DFT results

When VSnPtS6 (space group P3m1) is calculated with r²SCAN+rVV10, the ΔH_f is -0.68 eV/atom.

We ran SevenNet-l3i5 (machine-learned potential) on Zr3Fe2Ni (space group I4/mmm) and found that its lowest zone-center optical phonon frequency (negative if imaginary) is 54.74 cm-1.

When BaCeGe2 (space group Cmcm) is calculated with HSE12s, the electronic DOS in a window of about ±0.2 eV centered on the Fermi energy is 0.433 states/eV per atom, the spin polarisation of the electronic states near the Fermi level is 37.56 % and the max. atomic spin moment m_s is 1.067 Bohr magnetons.

We ran PBEsol on NbMoPt6 (space group P4/mmm) ((001) in-plane biaxial strain of -0.5%) and found that its atomic volume is 15.2 Å³/atom.

When Mg2MnWO6 (space group P21/c) (ferromagnetic (001) planes stacked antiferromagnetically) is calculated with r²SCAN, the mass density is 6.011 g/cm³ and the nearest-neighbor distance averaged over all atoms is 1.958 Å.

We ran HSE06 on Pd3Cu3Au2 (space group Cmmm) ((001) in-plane biaxial strain of +1%) and found that its electronic DOS in a window of about ±0.2 eV centered on the Fermi energy is 0.239 states/eV per atom.

When Cs2KRbS6 (space group Cm) is calculated with MS0, the electron effective mass is 0.77 m_e.

When hexagonal terbium sesquioxide is calculated with HSE12s, the max. atomic spin moment m_s is 5.907 Bohr magnetons.